Calculated properties

| Formula | Case | Method | Remark | Result |
|---|---|---|---|---|
| oxygen interstitial near the interface between orthorhombic Hf0.5Zr0.5O2(100) and amorphous SiO2 | 0.2 Å into the orthorhombic Hf0.5Zr0.5O2 from interface 1, bonded to 1 Hf + 2 Zr at charge +1, bonded to 1 Hf + 2 Zr at charge -2 | DFT-HSE06 | one site in one model; a metastable level; the defect moves or rebonds away from this site; this method missed its lab check; includes rebonding | vertical -1 → -2 transition level above the valence band maximum of orthorhombic Hf0.5Zr0.5O2 3.15 eV; Franck-Condon shift in the final state of the -1 → -2 charge transition 1.95 eV; ΔQ = (Σ m_i ΔR_i²)^½ between charge states -1 and -2 7.1 amu^½ Å |
| O vacancy near the o-Hf0.5Zr0.5O2(100)/a-Al2O3 interface | site bonded to 2 Hf and 1 Zr, 2.1 Å on the orthorhombic Hf0.5Zr0.5O2 side of interface 1 | DFT-HSE06 | one site in one model; a metastable level; this method missed its lab check; includes rebonding | vertical -2 → -1 transition level above the valence band maximum of orthorhombic Hf0.5Zr0.5O2 4.21 eV; Franck-Condon shift in the final state of the -2 → -1 charge transition 0.94 eV; ΔQ = (Σ m_i ΔR_i²)^½ between charge states -1 and -2 4.6 amu^½ Å |